First-principles data

the gas-phase dissociative ionization e⁻ + Hguan → CH3CHNC(N(CH3)2)NHCH(CH3)2 + CH3⁺ + 2 e⁻ (parent molecule: N,N'-diisopropyl-N'',N''-dimethylguanidine) was studied in ωB97M-V//ωB97X-D3(BJ), where its 0 K thermochemical threshold energy equals 12.98 eV. the gas-phase dissociative ionization e⁻ + Hf(CF3)(OMe)3 → Hf(CF3)(OMe)2 + OCH3⁺ (rearranged) + 2 e⁻ was studied in ωB97M-V//ωB97X-D3(BJ) (remark: not checked against measurements), where its 0 K thermochemical threshold energy equals 12.61 eV. Within r²SCAN-D4//ωB97X-D3(BJ), the gas-phase dissociative ionization e⁻ + CrS3 → CrS2 + S⁺ + 2 e⁻ (remark: not checked against measurements) is found to have a 0 K thermochemical threshold energy of 13.87 eV. Within PBE0-D3(BJ)//ωB97X-D3(BJ), dissociative electron ionisation of an isolated NCl2Br molecule giving neutral NClBr, Cl⁺ and 2 outgoing electrons (remark: not checked against measurements) is found to have a 0 K thermochemical threshold energy of 14.41 eV. Within r²SCAN-D4//ωB97X-D3(BJ), the AsBr⁻ + Cl dissociation channel of electron attachment to an isolated AsClBr molecule (remark: not checked against measurements) is found to have a 0 K thermochemical threshold energy of 1.90 eV. the gas-phase dissociative ionization e⁻ + RuCpCl(CO) → RuCp(CO) + Cl⁺ + 2 e⁻ was studied in ωB97M-V//ωB97X-D3(BJ) (remark: not checked against measurements), where its 0 K thermochemical threshold energy equals 17.03 eV. dissociative ionization of gaseous W(CO)2(PH3) by electron impact to give W(CO)(PH3) + CO⁺ + 2 e⁻ was studied in r²SCAN-D4//ωB97X-D3(BJ) (remark: not checked against measurements), where its 0 K thermochemical threshold energy equals 16.84 eV. Within r²SCAN-D4//ωB97X-D3(BJ), the gas-phase dissociative ionization e⁻ + SnMe3(NHMe) → SnMe2(NHMe) + CH3⁺ + 2 e⁻ (remark: not checked against measurements) is found to have a 0 K thermochemical threshold energy of 12.64 eV. the gas-phase dissociative ionization e⁻ + CH2=CMeCOOMe → CH3C(CH2)C(O)OCH2⁺ + H + 2 e⁻ (parent molecule: methyl methacrylate) was studied in B2GP-PLYP-D3(BJ)//ωB97X-D3(BJ) (remark: this method's mean absolute error is over its lab check's limit), where its 0 K thermochemical threshold energy equals 11.09 eV. the polar dissociation of an isolated HfH2F molecule to HfHF⁺ and H⁻ by electron impact was studied in CCSD(T)//ωB97X-D3(BJ) (remark: not checked against measurements; a structure keeps a stray imaginary mode), where its 0 K thermochemical threshold energy equals 9.65 eV. Within B2GP-PLYP-D3(BJ)//ωB97X-D3(BJ), the gas-phase dissociative ionization e⁻ + GeMeCl3 → GeMeCl2⁺ + Cl + 2 e⁻ (remark: not checked against measurements) is found to have a 0 K thermochemical threshold energy of 11.64 eV. the fragmentation of gaseous MoF3(NH2) into MoF3 and NH2⁻ upon electron capture was studied in r²SCAN-D4//ωB97X-D3(BJ) (remark: not checked against measurements), where its 0 K thermochemical threshold energy equals 2.40 eV. the gas-phase negative-ion formation process AuF + e⁻ → F + Au⁻ was studied in r²SCAN-D4//ωB97X-D3(BJ) (remark: not checked against measurements), where its 0 K thermochemical threshold energy equals 0.89 eV. the gas-phase dissociative electron attachment e⁻ + MoO2HCl → Mo(O)HCl⁻ + O was studied in B2GP-PLYP-D3(BJ)//ωB97X-D3(BJ) (remark: not checked against measurements), where its 0 K thermochemical threshold energy equals 4.92 eV. the EI fragmentation LaF + e⁻ → F⁺ + La + 2e⁻ in the gas phase was studied in r²SCAN-D4//ωB97X-D3(BJ) (remark: not checked against measurements; includes a large, rough spin-orbit shift; an atom's spin-orbit lowering may be too small), where its 0 K thermochemical threshold energy equals 24.14 eV. Within PBE0-D3(BJ)//ωB97X-D3(BJ), the gas-phase ion-pair formation e⁻ + SiF(NH2) → Si(NH2)⁺ + F⁻ + e⁻ (remark: not checked against measurements) is found to have a 0 K thermochemical threshold energy of 9.85 eV. the gas-phase DI process e⁻ + CH2FCN → 2e⁻ + CH2F⁺ + CN (parent molecule: fluoroacetonitrile) was studied in PBE0-D3(BJ)//ωB97X-D3(BJ), where its 0 K thermochemical threshold energy equals 14.21 eV. Within B2GP-PLYP-D3(BJ)//ωB97X-D3(BJ), the gas-phase dissociative electron attachment e⁻ + TaF4(NH2) → TaF3(NH2) + F⁻ (remark: not checked against measurements) is found to have a 0 K thermochemical threshold energy of 2.93 eV. the gas-phase dissociative ionization e⁻ + AlMe(hfac) → AlMe + hfac⁺ (rearranged) + 2 e⁻ (hfac: hexafluoroacetylacetonato) was studied in PBE0-D3(BJ)//ωB97X-D3(BJ) (remark: not checked against measurements), where its 0 K thermochemical threshold energy equals 15.35 eV. the ionizing electron–Rh(NO) collision yielding NO⁺ + Rh + 2e in the gas phase was studied in r²SCAN-D4//ωB97X-D3(BJ) (remark: not checked against measurements; a ground state's spin is unsure; an atom's spin-orbit lowering may be too small), where its 0 K thermochemical threshold energy equals 12.54 eV. the gas-phase ion-pair formation e⁻ + iPr-fmd → CH3CHNCHNCH(CH3)2⁺ + CH3⁻ + e⁻ (parent molecule: the neutral radical of the N,N'-diisopropylformamidinato ligand) was studied in B2GP-PLYP-D3(BJ)//ωB97X-D3(BJ) (remark: not checked against measurements), where its 0 K thermochemical threshold energy equals 9.46 eV. the gas-phase dissociative electron attachment e⁻ + PH2(SMe) → PH(SMe) + H⁻ was studied in ωB97M-V//ωB97X-D3(BJ) (remark: not checked against measurements), where its 0 K thermochemical threshold energy equals 2.39 eV. Within PBE0-D3(BJ)//ωB97X-D3(BJ), dissociative ionization of gaseous Nb(OH)3 by electron impact to give Nb(OH)2 + OH⁺ + 2 e⁻ (remark: not checked against measurements; a ground state's spin is unsure) is found to have a 0 K thermochemical threshold energy of 17.17 eV. the gas-phase ion-pair formation e⁻ + 1-C4H8 → CH2CHCH2CH2⁺ (rearranged) + H⁻ + e⁻ (parent molecule: 1-butene) was studied in r²SCAN-D4//ωB97X-D3(BJ) (remark: not checked against measurements), where its 0 K thermochemical threshold energy equals 10.09 eV.